DFT results

Crystal	Space group	System	Functional	Remark	Result
ScInZnSe3	P21/m	(010) surface, 7.7 Å film	N12	doubtful: it includes the strain energy of another functional's geometry	surface formation energy 0.31 J m⁻²
Ta2NbNi3Al6	Cm	neutral Nb-on-Al antisite (site 3 of 6), 36-atom cell, from the pure elements	r2SCAN meta-GGA	-	ΔEf -0.21 eV
Fr₂CuF₅	P4/mmm, tetragonal	-	r2SCAN meta-GGA	-	formation energy -2.37 eV atom⁻¹
CaTaNO₂(100) surface	I4/mcm, tetragonal	8.1 Å thin film	HSEsol	doubtful: it includes the strain energy of another functional's geometry	surface formation energy 1.40 J m⁻²
beta-MoGe₂	-	Ag_Ge center, 1/18 substitution	r2SCAN meta-GGA	-	substitutional energy 1.96 eV
YSc₄AlN₆	Pm, monoclinic	Hf_Sc center (site 4 of 4), 1/16 substitution	HSE06 hybrid DFT	doubtful: it includes the strain energy of another functional's geometry	substitutional energy -0.11 eV
CoPd₃Si₄	Pm, monoclinic	Au_Co center, 1/4 substitution	WC	doubtful: it includes the strain energy of another functional's geometry	substitutional energy 1.49 eV
Ca₂Ag₄ZnAl₃	P4̄m2, tetragonal	-	r2SCAN meta-GGA	-	DOS near EF (about ±0.4 eV) 0.449 states/eV per atom
Au₃Zn₁₃	Amm2, orthorhombic	Vac_Zn× center (site 3 of 7), 32-atom host supercell	HSEsol	doubtful	DOS near EF (about ±0.4 eV) 0.208 states/eV per atom
Nb₆Mo₅Ge(001) surface	Immm, orthorhombic	6.8 Å thin film	HSE03	doubtful: it includes the strain energy of another functional's geometry	surface formation energy 3.13 J m⁻²
LaPdAuGe₂(100) surface	P4/nmm, tetragonal	4.4 Å thin film	HSE06 hybrid DFT	doubtful: it includes the strain energy of another functional's geometry	surface formation energy 1.09 J m⁻²
MgCu₄Bi	F4̄3m, cubic	Mn_Cu center, 1/16 substitution	DFT (PBEsol)	doubtful	substitutional energy 0.76 eV